Calculated properties

1. Li4Ag2Te3 (P-3m1): Meep, on r2SCAN+D4 with the gap of HSE06 extinction ratio of the wire-grid polariser at a wavelength of 248 nm 43.5 dB, 248 nm transmittance as a wire-grid polarizer 34 %
2. Sr2RhMoO6 (I4/m): r2SCAN+U (remark: without LO-TO splitting) top zone-centre optical mode 787 cm^-1
3. Cu6Sn5 (C2/c): r²SCAN mass density 8.33 g/cm³, energy relative to the most stable decomposition products 19 meV atom⁻¹, cohesive energy E_c 3.59 eV per atom, electronic DOS g(E_F) 0.30 per eV per atom [experiment: Cu6Sn5 (phase not stated): density 8.27 g/cm³]
4. MgMo₂S₄ (P1̄), wavelength: 193: HSE06 with independent particles optical absorption coefficient at 193 nm (HSE06 bands) 128.81 per μm, ε_∞ (HSE06-IPA) 10.97
5. KCu4Sb2 (R-3m), (0001) surface: r2SCAN+rVV10 surface energy γ 0.5 J m⁻²
6. Pb₂Mn₃O₈ (P2₁3): r²SCAN mass density 6.78 g/cm³, energy relative to the most stable decomposition products 90 meV atom⁻¹, cohesive energy E_c 4.66 eV per atom
7. CsFe₂As₂(001) slab (I4/mmm): r²SCAN surface energy γ 0.3 J m⁻²
8. CaLaO(O₂)F (Cm): HSE06 calculated band gap 5.6 eV
9. MgV₂F₆ (C2/m): r²SCAN E_form -3.3 eV per atom
10. orthorhombic ZnGeN₂ (Pna2₁): DD-RSH-CAM with spin-orbit coupling calculated band gap 3.8 eV [experiment: band gap 3.2 eV]
11. Y2HfO5 (C2/c): r²SCAN elastic shear modulus 47 GPa, Young's modulus E 121 GPa
12. SiPF₇(123̄2) slab (R3m): r2SCAN+rVV10 surface energy γ 0.1 J m⁻²
13. RbCuS4 (C2/c): r²SCAN atomic volume 25 Å^3/atom
14. Rb₆PdGe₄Cl₂₄(201) slab (C2/m): r2SCAN+rVV10 surface energy γ 0.1 J m⁻²
15. C40 NbSi2 (P6222): r²SCAN calculated band gap 0.0 eV [experiment: band gap 0 eV (a metal, no gap)]
16. elpasolite Cs₂KFeF₆: r²SCAN mass density 4.27 g/cm³, energy relative to the most stable decomposition products -46 meV atom⁻¹, cohesive energy E_c 4.18 eV per atom